Lu2TaNbO8 (P2) by r2SCAN (remark: doubtful: it includes the strain energy of another functional's geometry) → formation energy -3.6 eV atom⁻¹
CGe3 (#156) by PBEsol → formation energy 0.5 eV atom⁻¹
CoNiSiSn (#99) by PBEsol (remark: doubtful: it includes the strain energy of another functional's geometry) → formation energy -0.2 eV atom⁻¹
B4NP3 (#221) by PBE → formation energy 0.9 eV atom⁻¹
Ge2Si4W3 (#139) by PET-OMat-S (machine-learned potential) → formation energy -0.2 eV atom⁻¹
LaI3 (R-3) by PET-OMat-S+D3(BJ) (machine-learned potential) → formation energy -1.8 eV atom⁻¹ [experiment: LaI3 (orthorhombic, Cmcm): formation enthalpy -700 kJ/mol, or -1.81 eV/atom]
SiGe (Pmm2) by LDA → formation energy 0.0 eV atom⁻¹
In4SSe3 (#6), two-dimensional (2D) nanosheet, 1L nanosheet by PBE+D3(BJ) → formation energy -0.4 eV atom⁻¹